- amorphous InGaZnO<sub>4</sub> with a low mass density of 4.75 g cm⁻³, Zn atom (bonded to 4 O; 3.54 Å from the defect) at interstitial H (charge -1; as a hydroxyl; nearest metals Zn at 2.4 Å, In at 2.6 Å, In at 2.6 Å, In at 2.9 Å and Zn at 3.2 Å): DFT (r2SCAN) (remark: not checked against measurements; a learned potential made the glass; it may ionize in a larger cell; metals trap two of the electrons, and in HSE06 such forms are almost never as stable as charge +1; without the cell's charged background, about 0.2 eV higher per unit of positive charge; with the core hole its sign may differ) initial-state Zn 1s core-level shift (CLS) from the mean Zn binding energy in the defect-free film -0.24 eV, change in the atom's initial-state Zn 1s binding energy on introducing the defect -0.04 eV